Computed values

## LiNbO3 (space group Pna21), -1.2% biaxial strain in the (001) plane
MACE-MPA-0+D3(BJ) (machine-learned potential) results
energy relative to the unstrained cell: 1.870 meV/atom
mean in-plane stress, positive in tension: -2.324 GPa

## TaNbC (space group P3m1, trigonal), +2.4% uniaxial strain parallel to [1-100]
PET-OMAD-S (machine-learned potential) results
energy relative to the unstrained cell: 6.430 meV/atom
uniaxial stress, positive in tension: 6.192 GPa

## cubic gallium nitride, -2.4% equibiaxial strain in (110)
PET-OMat-S (machine-learned potential) results
energy relative to the unstrained cell: 16.33 meV/atom
mean in-plane stress, positive in tension: -9.565 GPa

## InAlCO (space group P3m1, trigonal), -2.4% equibiaxial strain in (0001)
PBEsol results
energy relative to the unstrained cell: 13.13 meV/atom
mean in-plane stress, positive in tension: -6.502 GPa

## theta-tantalum nitride (space group P-6m2, hexagonal), +1% equibiaxial strain in (0001)
SevenNet-0 (machine-learned potential) results
energy relative to the unstrained cell: 3.828 meV/atom
mean in-plane stress, positive in tension: 5.531 GPa

## ordered Ge0.5Si2Sn0.5C2 (space group Imm2, orthorhombic), +1.5% equibiaxial strain in (001)
PBEsol results
remark: doubtful
energy relative to the unstrained cell: 4.398 meV/atom

## Pb2TiSnO6 (space group I4mm, tetragonal), +0.5% equibiaxial strain in (001)
MACE-MPA-0 (machine-learned potential) results
energy relative to the unstrained cell: 0.443 meV/atom
mean in-plane stress, positive in tension: 0.950 GPa

## ordered Si0.5Ge0.5 (space group P3m1, trigonal), -0.5% uniaxial strain parallel to [1-100]
Tersoff (force field) results
energy relative to the unstrained cell: 0.244 meV/atom
uniaxial stress, positive in tension: -0.734 GPa

## ordered Mg0.2Cd0.8Te (space group Imm2, orthorhombic), +3.6% equibiaxial strain in (010)
PBE results
remark: doubtful
energy relative to the unstrained cell: 16.20 meV/atom

## orthorhombic tridymite (SiO2) (space group C2221), +2.4% biaxial strain in the (001) plane, other dimensions held
PBE results
energy relative to the unstrained cell: 2.919 meV/atom
mean in-plane stress, positive in tension: 1.543 GPa

## Co2Ag2Al3 (space group Cm), +1% uniaxial strain along [001]
PET-OMat-S (machine-learned potential) results
energy relative to the unstrained cell: 0.434 meV/atom
uniaxial stress, positive in tension: 0.919 GPa

## cesium tin(IV) iodide double perovskite, -0.75% equibiaxial strain in (001)
PET-MAD-S 1.6 (machine-learned potential) results
energy relative to the unstrained cell: 0.254 meV/atom
mean in-plane stress, positive in tension: -0.114 GPa

## InSbTe3, freestanding sheet, biaxial strain ε∥ = +0.8%
MS2 results
energy relative to the unstrained cell: 0.666 meV/atom
mean in-plane stress, positive in tension: 0.608 N/m

## ordered CoNiGe0.5Si1.5 (space group Pm, monoclinic), -1.5% equibiaxial strain in (100)
MACE-MPA-0 (machine-learned potential) results
energy relative to the unstrained cell: 4.488 meV/atom
mean in-plane stress, positive in tension: -3.979 GPa

## aluminum titanate (space group Cmc21, orthorhombic), +2% uniaxial strain parallel to [010]
rigid-ion Morse (force field) results
energy relative to the unstrained cell: 3.292 meV/atom
uniaxial stress, positive in tension: 5.153 GPa

## wurtzite aluminum nitride (space group P63mc, hexagonal), +3.6% uniaxial strain parallel to [11-20]
MEAM (force field) results
energy relative to the unstrained cell: 4.321 meV/atom
uniaxial stress, positive in tension: 3.249 GPa